Calculations on intermetallic NdCdTl (space group P6_3/mmc, No. 194) with r2SCAN meta-GGA yield a field gradient Vzz (Cd) of 9.54 ×10²¹ V/m², a field gradient's asymmetry (Cd) of 0.00, a field gradient Vzz (Tl) of 13.2 ×10²¹ V/m² and a field gradient's asymmetry (Tl) of 0.00.
With r2SCAN meta-GGA, we obtain for ScTi2AlN (scandium titanium aluminum nitride) (space group P4/mmm, No. 123) a field gradient Vzz (N) of 0.70 ×10²¹ V/m², a field gradient's asymmetry (N) of 0.00, a quadrupole coupling size (N) of 0.344 MHz and a highest NQR line (N) of 0.258 MHz.